{"formula": "Cu", "case": "neutral vacancy, 27-atom supercell, referenced to the pure elements", "experiment": "Cu (fcc, Fm-3m): vacancy formation energy 1.14 eV (zero-Zn end of Cu-Zn alloy series, positron annihilation)", "xc": "GFN1-xTB (tight binding)", "formation energy [eV]": 0.17}
{"formula": "ZrPtGe2", "sg": "Pmn21", "case": "neutral zirconium interstitial, 32-atom supercell, referenced to the pure elements", "xc": "PET-OMAD-S (machine-learned potential)", "formation energy [eV]": 0.51}
{"formula": "ordered Ga0.75Al0.25As", "sg": "Cm", "case": "neutral gallium vacancy (site 1 of 3), 32-atom supercell, referenced to the pure elements", "xc": "SevenNet-l3i5 (machine-learned potential)", "formation energy [eV]": 2.20}
{"formula": "BaPbZr2O6", "sg": "Pmm2", "case": "neutral O vacancy (6-fold site), 30-atom cell, from the pure elements", "xc": "GGA-PBE", "formation energy [eV]": 6.31}
{"formula": "Ti3CN2", "sg": "Immm", "case": "neutral titanium vacancy (site 1 of 2), 30-atom supercell, referenced to the pure elements", "xc": "WC", "remark": "doubtful: it includes the strain energy of another functional's geometry", "formation energy [eV]": 5.29}
{"formula": "RuCoAl2", "sg": "P4/mmm", "case": "neutral Ru vacancy, 32-atom cell, from the pure elements", "xc": "GGA-PBEsol", "formation energy [eV]": 1.72}
{"formula": "β-Si3N4", "case": "neutral silicon vacancy, 28-atom simulation cell, N-rich chemical potentials", "xc": "GGA-PBEsol", "formation energy [eV]": 8.97}
{"formula": "OsRuAl4", "sg": "C2/m", "case": "neutral ruthenium antisite on the osmium site, 36-atom supercell, referenced to the pure elements", "xc": "PET-MAD-S 1.6 (machine-learned potential)", "formation energy [eV]": -0.43}